Q: What does LDA give for the (10-10) surface of NiFe (R-3m) (4.3 Å film)?
A: The magnetization M is 1.74 μB per atom.

Q: What does PBEsol give for a (100) film of VO₂ (t ≈ 9 Å, outermost O atoms replaced with S)?
A: The magnetization M is 0.31 μB per atom.

Q: What does PBEsol give for the (0001) surface of hcp Ni (P63/mmc) (10.0 Å film)?
A: The magnetization M is 0.63 μB per atom.

Q: What does r2SCAN give for Fe₂Si(001) (I4/mmm) (t_film = 8.8 Å)?
A: The magnetization M is 1.41 μB per atom.

Q: What does LDA give for Co₂Pd (P-3m1)?
A: The magnetization M is 1.24 μB per atom.

Q: What does PBEsol give for Y₂Mn₂AlSb(010) (Amm2) (t_film = 5.9 Å)?
A: The magnetization M is 0.99 μB per atom.

Task: estimate the r2SCAN result for RbCuBr₃(010) (Pbcn) (t_film = 12.2 Å) (remark: not the ground state).
Answer: magnetization M 0.20 μB per atom

Q: What does optB88-vdW give for a sheet of Ge₂RhVTe₆?
A: The magnetization M is 0.20 μB per atom.

Q: What does LDA (VWN) give for L12 MnPt₃(111) (t_film = 6.8 Å)?
A: The magnetization M is 1.11 μB per atom.

Q: What does PW91 give for α-Fe(110) (t_film = 10.0 Å)?
A: The magnetization M is 2.32 μB per atom.

Q: What does PBE+D3(BJ) give for O1-CoO2 (P-3m1) (remark: doubtful: the pseudopotential, basis or grid may have caused an error)?
A: The magnetization M is 0.30 μB per atom.

Q: What does PBEsol give for RuCoPtNi (P4mm) (remark: doubtful)?
A: The magnetization M is 0.28 μB per atom.

Task: estimate the r2SCAN result for a (100) film of Fe₃C (t ≈ 8 Å, outermost Fe atoms replaced with Co).
Answer: magnetization M 1.67 μB per atom

Q: What does PBE give for γ′-Ni₃Ga(111) (t_film = 4.1 Å)?
A: The magnetization M is 0.28 μB per atom.

Task: estimate the PBE result for L12 Fe₃Pd.
Answer: magnetization M 2.14 μB per atom

Q: What does HSE06 give for Cd₃CoSe₂S₂ (Amm2)?
A: The magnetization M is 0.38 μB per atom.

Q: What does PBE give for tetragonal Fe₂B (I4/mcm)?
A: The magnetization M is 1.16 μB per atom.
Experiment gives it a saturation moment per atom of 1.28 μB (Al2Cu type, bulk magnetic measurements).

Task: estimate the PBEsol result for a (001) film of Co (slab thickness of about 10 Å).
Answer: magnetization M 1.71 μB per atom

Q: What does PBE give for VMoCo2Si2 (P-4m2)?
A: The magnetization M is 0.03 μB per atom.

Q: What does LDA give for the (100) surface of TiVO4 (Cmmm) (12.8 Å film)?
A: The magnetization M is 0.16 μB per atom.

Task: estimate the PBE+rVV10L result for MnRuAs (P-62m).
Answer: magnetization M 1.33 μB per atom
Measurements on MnRuAs (P-62m) find a saturation moment per atom of 1.3 μB (Fe2P type).

Q: What does PBE give for the (11-20) surface of NiAs-type MnSb (P63/mmc) (4.1 Å film)?
A: The magnetization M is 1.52 μB per atom.

Q: What does PBE give for Mn₂PtNi₉ (Cmmm)?
A: The magnetization M is 0.94 μB per atom.

Task: estimate the r2SCAN result for Fe₃CoB₂(110) (Fmm2) (t_film = 7.0 Å).
Answer: magnetization M 1.37 μB per atom

Task: estimate the PBE result for TiV3O8 (Immm).
Answer: magnetization M 0.25 μB per atom

Task: estimate the PBEsol result for TiCrN2 (P4/mmm).
Answer: magnetization M 0.59 μB per atom

Q: What does PBE give for FeCoNi(100) (I4mm) (t_film = 6.2 Å)?
A: The magnetization M is 1.75 μB per atom.

Task: estimate the rev-vdW-DF2 result for B2 HfCo(110) (Pm-3m) (t_film = 11.0 Å) (remark: not the ground state).
Answer: magnetization M 0.00 μB per atom

Q: What does PBE give for BaMn₂As₂ (I4/mmm) (remark: not the ground state)?
A: The magnetization M is 0.81 μB per atom.

Q: What does PBEsol give for HfTaCrN₃(010) (Imm2) (t_film = 6.5 Å)?
A: The magnetization M is 0.39 μB per atom.

Task: estimate the r2SCAN result for Sr₃Ti₂RuO₉ (P-3m1).
Answer: magnetization M 0.13 μB per atom

Q: What does LDA give for a (100) film of WRuO4 (about 10 Å thick ({110} on the underlying tetragonal axes), with S for the outermost O)?
A: The magnetization M is 0.11 μB per atom.